DFT results

r2SCAN+rVV10 gives a single Ni adatom on bare Si(100), with buckled dimers (p(2×2)) (remark: this method missed its lab check on metal adatoms; probably depends on the cell's size; one such structure, met by chance) an adsorption energy from the free atom, once it has entered or rearranged the surface of -5.347 eV. r2SCAN+rVV10 predicts that a single Zr adatom on bare anatase TiO2(101) (remark: this method missed its lab check on metal adatoms; one such structure, met by chance) has an adsorption energy from the free atom, once it has entered or rearranged the surface of -7.691 eV. r2SCAN+rVV10 predicts that a single Re adatom on Rh(100) (remark: this method missed its lab check on metal adatoms; the program warned about an electronic state; one such structure, met by chance) has an adsorption energy from the free atom, once it has entered or rearranged the surface of -6.899 eV. GGA-PBEsol gives an individual tungsten atom adsorbed on Cu(100) with 1/4 ML of tungsten embedded in the first atomic layer (remark: the same calculation in r2SCAN+rVV10 missed its lab check on metal adatoms; a lower site may have been missed; probably depends on the cell's size; the added element's arrangement is assumed; one such structure, met by chance) an adsorption energy from the free atom, once it has entered or rearranged the surface of -9.003 eV. r2SCAN+rVV10 predicts that Pt adatom at a close-packed Au(100) step (remark: this method missed its lab check on metal adatoms; one such structure, met by chance) has an adsorption energy from the free atom, once it has entered or rearranged the surface of -5.447 eV.